amorphous Ga-Zn-O with Ga:Zn = 1:5, Ga atom (neighbours O at 1.82, 1.85, 1.90 and 1.92 Å; nearest metal Zn at 2.82 Å; 4.59 Å from the defect) at an O vacancy holding one H (charge 0; as H on metal; the missing O was bonded to 4 Zn; nearest metals Zn at 1.9 Å, Zn at 1.9 Å, Zn at 1.9 Å, Zn at 2.7 Å and Zn at 2.9 Å) by r²SCAN (remark: not checked against measurements; a learned potential made the glass; it may ionize in a larger cell; this method's Ga and In couplings were 30 to 70% too small in two measured radicals; the isotropic part lacks core polarization; this form is never the stable one in HSE06) -> isotropic ⁶⁹Ga hyperfine interaction A_iso 54.3 MHz, smallest-magnitude principal value of the ⁶⁹Ga hyperfine tensor 52.8 MHz, intermediate-magnitude principal value of the ⁶⁹Ga hyperfine tensor 53.0 MHz, largest-magnitude principal component of the gallium-69 hyperfine interaction 57.0 MHz
gas-phase dissociation MgMeCl⁺ → MgCl + CH3⁺ by ωB97M-V//ωB97X-D3(BJ) (remark: not checked against measurements) -> reaction energy for dissociation at 0 K 3.27 eV